First-principles data

With r2SCAN, we obtain for interstitial C diffusion in sinoite (disilicon dinitride oxide) (path: the lowest for long-range travel along one line, charge -2) (remark: a rival form or path lies close; not checked against measurements) a minimum eigenvalue of ΔP_ij = P_ij(saddle) − ⟨P_ij(ground state)⟩, averaged over orientations, P being the elastic dipole tensor (positive for expansion) of -12.2 eV, a ΔP_2 (ΔP_1 ≤ ΔP_2 ≤ ΔP_3), principal values of the saddle-point elastic dipole minus the orientation-averaged ground-state dipole, positive = expansive of -1.9 eV and a ΔP_max, largest principal elastic dipole of the transition state after subtracting the orientation-averaged ground-state dipole (positive for dilatation of the crystal) of 6.1 eV.
With HSE06, we obtain for migration of the Mg_Ca–v_Ca pair in fluorite calcium fluoride (path: the lowest for long-range travel, charge -2) (remark: not checked against measurements) a minimum eigenvalue of ΔP_ij = P_ij(saddle) − ⟨P_ij(ground state)⟩, averaged over orientations, P being the elastic dipole tensor (positive for expansion) of -1.2 eV, a ΔP_2 (ΔP_1 ≤ ΔP_2 ≤ ΔP_3), principal values of the saddle-point elastic dipole minus the orientation-averaged ground-state dipole, positive = expansive of 7.9 eV and a ΔP_max, largest principal elastic dipole of the transition state after subtracting the orientation-averaged ground-state dipole (positive for dilatation of the crystal) of 13.9 eV.
Calculations on interstitial Pt diffusion in argutite (germanium oxide) (path: the lowest for long-range travel along one line, charge +2) with HSE06 (remark: not checked against measurements) yield a minimum eigenvalue of ΔP_ij = P_ij(saddle) − ⟨P_ij(ground state)⟩, averaged over orientations, P being the elastic dipole tensor (positive for expansion) of -29.3 eV, a ΔP_2 (ΔP_1 ≤ ΔP_2 ≤ ΔP_3), principal values of the saddle-point elastic dipole minus the orientation-averaged ground-state dipole, positive = expansive of 7.6 eV and a ΔP_max, largest principal elastic dipole of the transition state after subtracting the orientation-averaged ground-state dipole (positive for dilatation of the crystal) of 7.6 eV.
Calculations on V migration by the interstitial mechanism in zinc-blende GaAs in F-43m (path: the lowest for long-range travel, charge +2) with PBEsol (remark: the same calculation in r2SCAN missed its lab check) yield a minimum eigenvalue of ΔP_ij = P_ij(saddle) − ⟨P_ij(ground state)⟩, averaged over orientations, P being the elastic dipole tensor (positive for expansion) of 4.2 eV, a ΔP_2 (ΔP_1 ≤ ΔP_2 ≤ ΔP_3), principal values of the saddle-point elastic dipole minus the orientation-averaged ground-state dipole, positive = expansive of 4.2 eV and a ΔP_max, largest principal elastic dipole of the transition state after subtracting the orientation-averaged ground-state dipole (positive for dilatation of the crystal) of 6.0 eV.
Calculations on migration of the S_O–v_O pair in hexagonal lanthanum(III) oxide (path: the lowest for long-range travel within one plane, charge +2) with PBEsol (remark: not checked against measurements) yield a minimum eigenvalue of ΔP_ij = P_ij(saddle) − ⟨P_ij(ground state)⟩, averaged over orientations, P being the elastic dipole tensor (positive for expansion) of -0.2 eV, a ΔP_2 (ΔP_1 ≤ ΔP_2 ≤ ΔP_3), principal values of the saddle-point elastic dipole minus the orientation-averaged ground-state dipole, positive = expansive of 5.1 eV and a ΔP_max, largest principal elastic dipole of the transition state after subtracting the orientation-averaged ground-state dipole (positive for dilatation of the crystal) of 10.8 eV.
Calculations on vacancy-mediated vanadium diffusion on the W sublattice in tungsten (W) (path: the lowest for long-range travel) with RPBE (remark: a rival form or path lies close; the same calculation in PBEsol missed its lab check) yield a minimum eigenvalue of ΔP_ij = P_ij(saddle) − ⟨P_ij(ground state)⟩, averaged over orientations, P being the elastic dipole tensor (positive for expansion) of -5.0 eV, a ΔP_2 (ΔP_1 ≤ ΔP_2 ≤ ΔP_3), principal values of the saddle-point elastic dipole minus the orientation-averaged ground-state dipole, positive = expansive of 4.3 eV and a ΔP_max, largest principal elastic dipole of the transition state after subtracting the orientation-averaged ground-state dipole (positive for dilatation of the crystal) of 4.6 eV.
Calculations on Pd migration by the interstitial mechanism in anatase TiO2 in I41/amd (path: the lowest for long-range travel, charge +2) with PBEsol (remark: not checked against measurements) yield a minimum eigenvalue of ΔP_ij = P_ij(saddle) − ⟨P_ij(ground state)⟩, averaged over orientations, P being the elastic dipole tensor (positive for expansion) of -2.4 eV, a ΔP_2 (ΔP_1 ≤ ΔP_2 ≤ ΔP_3), principal values of the saddle-point elastic dipole minus the orientation-averaged ground-state dipole, positive = expansive of 4.4 eV and a ΔP_max, largest principal elastic dipole of the transition state after subtracting the orientation-averaged ground-state dipole (positive for dilatation of the crystal) of 9.1 eV.
Calculations on interstitial Pt diffusion in magnesia (MgO) (path: the lowest for long-range travel, charge +2) with HSE06 (remark: not checked against measurements) yield a minimum eigenvalue of ΔP_ij = P_ij(saddle) − ⟨P_ij(ground state)⟩, averaged over orientations, P being the elastic dipole tensor (positive for expansion) of -9.5 eV, a ΔP_2 (ΔP_1 ≤ ΔP_2 ≤ ΔP_3), principal values of the saddle-point elastic dipole minus the orientation-averaged ground-state dipole, positive = expansive of 2.2 eV and a ΔP_max, largest principal elastic dipole of the transition state after subtracting the orientation-averaged ground-state dipole (positive for dilatation of the crystal) of 4.4 eV.
With HSE06, we obtain for Be migration by the interstitial mechanism in BN in F-43m (path: the lowest for long-range travel, charge +2) (remark: not checked against measurements) a minimum eigenvalue of ΔP_ij = P_ij(saddle) − ⟨P_ij(ground state)⟩, averaged over orientations, P being the elastic dipole tensor (positive for expansion) of -4.8 eV, a ΔP_2 (ΔP_1 ≤ ΔP_2 ≤ ΔP_3), principal values of the saddle-point elastic dipole minus the orientation-averaged ground-state dipole, positive = expansive of 5.7 eV and a ΔP_max, largest principal elastic dipole of the transition state after subtracting the orientation-averaged ground-state dipole (positive for dilatation of the crystal) of 5.7 eV.
With PBEsol, we obtain for interstitial Ti diffusion in indium(III) phosphide (InP) (path: the lowest for long-range travel, charge +4) (remark: the same calculation in r2SCAN missed its lab check) a minimum eigenvalue of ΔP_ij = P_ij(saddle) − ⟨P_ij(ground state)⟩, averaged over orientations, P being the elastic dipole tensor (positive for expansion) of -0.2 eV, a ΔP_2 (ΔP_1 ≤ ΔP_2 ≤ ΔP_3), principal values of the saddle-point elastic dipole minus the orientation-averaged ground-state dipole, positive = expansive of 2.5 eV and a ΔP_max, largest principal elastic dipole of the transition state after subtracting the orientation-averaged ground-state dipole (positive for dilatation of the crystal) of 2.5 eV.
Calculations on interstitial K diffusion in cubic scandium(III) oxide in Ia-3 (path: the lowest for long-range travel, charge +1) with HSE06 (remark: a rival form or path lies close; not checked against measurements) yield a minimum eigenvalue of ΔP_ij = P_ij(saddle) − ⟨P_ij(ground state)⟩, averaged over orientations, P being the elastic dipole tensor (positive for expansion) of -0.7 eV, a ΔP_2 (ΔP_1 ≤ ΔP_2 ≤ ΔP_3), principal values of the saddle-point elastic dipole minus the orientation-averaged ground-state dipole, positive = expansive of 6.8 eV and a ΔP_max, largest principal elastic dipole of the transition state after subtracting the orientation-averaged ground-state dipole (positive for dilatation of the crystal) of 13.2 eV.
Calculations on N migration by the interstitial mechanism in cubic BAs in F-43m (path: the lowest for long-range travel, charge +1) with r2SCAN (remark: not checked against measurements) yield a minimum eigenvalue of ΔP_ij = P_ij(saddle) − ⟨P_ij(ground state)⟩, averaged over orientations, P being the elastic dipole tensor (positive for expansion) of -9.1 eV, a ΔP_2 (ΔP_1 ≤ ΔP_2 ≤ ΔP_3), principal values of the saddle-point elastic dipole minus the orientation-averaged ground-state dipole, positive = expansive of -4.1 eV and a ΔP_max, largest principal elastic dipole of the transition state after subtracting the orientation-averaged ground-state dipole (positive for dilatation of the crystal) of 9.9 eV.
With PBEsol, we obtain for Ag migration by the interstitial mechanism in wurtzite BeO in P63mc (path: the lowest for long-range travel within one plane, charge 0) (remark: a rival form or path lies close; the supercell may bias an open shell's anisotropy; not checked against measurements) a minimum eigenvalue of ΔP_ij = P_ij(saddle) − ⟨P_ij(ground state)⟩, averaged over orientations, P being the elastic dipole tensor (positive for expansion) of 0.5 eV, a ΔP_2 (ΔP_1 ≤ ΔP_2 ≤ ΔP_3), principal values of the saddle-point elastic dipole minus the orientation-averaged ground-state dipole, positive = expansive of 2.7 eV and a ΔP_max, largest principal elastic dipole of the transition state after subtracting the orientation-averaged ground-state dipole (positive for dilatation of the crystal) of 12.1 eV.
With HSE06, we obtain for Ca migration by the vacancy mechanism in cubic Y2O3 in Ia-3 (path: the lowest for long-range travel, on Y's site, paired with a vacancy of Y, charge -4) (remark: the pair may not be bound; a rival form or path lies close; not checked against measurements) a minimum eigenvalue of ΔP_ij = P_ij(saddle) − ⟨P_ij(ground state)⟩, averaged over orientations, P being the elastic dipole tensor (positive for expansion) of -8.4 eV, a ΔP_2 (ΔP_1 ≤ ΔP_2 ≤ ΔP_3), principal values of the saddle-point elastic dipole minus the orientation-averaged ground-state dipole, positive = expansive of 0.7 eV and a ΔP_max, largest principal elastic dipole of the transition state after subtracting the orientation-averaged ground-state dipole (positive for dilatation of the crystal) of 5.2 eV.
Calculations on interstitial C diffusion in theta-aluminium oxide in C2/m (path: the lowest for long-range travel along one line, charge -2) with r2SCAN (remark: not checked against measurements) yield a minimum eigenvalue of ΔP_ij = P_ij(saddle) − ⟨P_ij(ground state)⟩, averaged over orientations, P being the elastic dipole tensor (positive for expansion) of -12.5 eV, a ΔP_2 (ΔP_1 ≤ ΔP_2 ≤ ΔP_3), principal values of the saddle-point elastic dipole minus the orientation-averaged ground-state dipole, positive = expansive of -2.0 eV and a ΔP_max, largest principal elastic dipole of the transition state after subtracting the orientation-averaged ground-state dipole (positive for dilatation of the crystal) of 3.0 eV.
Calculations on interstitial Br diffusion in zircon-type hafnium orthosilicate (path: the lowest for long-range travel along one line, charge +1) with HSE06 (remark: a rival form or path lies close; not checked against measurements) yield a minimum eigenvalue of ΔP_ij = P_ij(saddle) − ⟨P_ij(ground state)⟩, averaged over orientations, P being the elastic dipole tensor (positive for expansion) of -7.1 eV, a ΔP_2 (ΔP_1 ≤ ΔP_2 ≤ ΔP_3), principal values of the saddle-point elastic dipole minus the orientation-averaged ground-state dipole, positive = expansive of 0.0 eV and a ΔP_max, largest principal elastic dipole of the transition state after subtracting the orientation-averaged ground-state dipole (positive for dilatation of the crystal) of 20.5 eV.
With HSE06, we obtain for S migration by the vacancy mechanism in 3C-SiC in F-43m (path: the lowest for long-range travel, on Si's site, paired with a vacancy of Si, charge +1) (remark: not checked against measurements) a minimum eigenvalue of ΔP_ij = P_ij(saddle) − ⟨P_ij(ground state)⟩, averaged over orientations, P being the elastic dipole tensor (positive for expansion) of -5.0 eV, a ΔP_2 (ΔP_1 ≤ ΔP_2 ≤ ΔP_3), principal values of the saddle-point elastic dipole minus the orientation-averaged ground-state dipole, positive = expansive of 10.1 eV and a ΔP_max, largest principal elastic dipole of the transition state after subtracting the orientation-averaged ground-state dipole (positive for dilatation of the crystal) of 28.0 eV.
Calculations on interstitial vanadium diffusion in c-indium sesquioxide (path: the lowest for long-range travel, charge +3) with r2SCAN (remark: the supercell may bias an open shell's anisotropy; not checked against measurements) yield a minimum eigenvalue of ΔP_ij = P_ij(saddle) − ⟨P_ij(ground state)⟩, averaged over orientations, P being the elastic dipole tensor (positive for expansion) of -3.7 eV, a ΔP_2 (ΔP_1 ≤ ΔP_2 ≤ ΔP_3), principal values of the saddle-point elastic dipole minus the orientation-averaged ground-state dipole, positive = expansive of 9.4 eV and a ΔP_max, largest principal elastic dipole of the transition state after subtracting the orientation-averaged ground-state dipole (positive for dilatation of the crystal) of 15.1 eV.
Calculations on Nb migration by the vacancy mechanism in rock-salt ZrN in Fm-3m (path: the lowest for long-range travel, on Zr's site, paired with a vacancy of Zr) with r2SCAN (remark: a rival form or path lies close; not checked against measurements) yield a minimum eigenvalue of ΔP_ij = P_ij(saddle) − ⟨P_ij(ground state)⟩, averaged over orientations, P being the elastic dipole tensor (positive for expansion) of 2.8 eV, a ΔP_2 (ΔP_1 ≤ ΔP_2 ≤ ΔP_3), principal values of the saddle-point elastic dipole minus the orientation-averaged ground-state dipole, positive = expansive of 9.6 eV and a ΔP_max, largest principal elastic dipole of the transition state after subtracting the orientation-averaged ground-state dipole (positive for dilatation of the crystal) of 26.6 eV.
Calculations on migration of the In_C–v_C pair in cubic diamond (carbon) (path: the lowest for long-range travel, charge -2) with HSE06 (remark: depends on the cell's size; the same calculation in r2SCAN missed its lab check) yield a minimum eigenvalue of ΔP_ij = P_ij(saddle) − ⟨P_ij(ground state)⟩, averaged over orientations, P being the elastic dipole tensor (positive for expansion) of -24.3 eV, a ΔP_2 (ΔP_1 ≤ ΔP_2 ≤ ΔP_3), principal values of the saddle-point elastic dipole minus the orientation-averaged ground-state dipole, positive = expansive of 24.3 eV and a ΔP_max, largest principal elastic dipole of the transition state after subtracting the orientation-averaged ground-state dipole (positive for dilatation of the crystal) of 52.3 eV.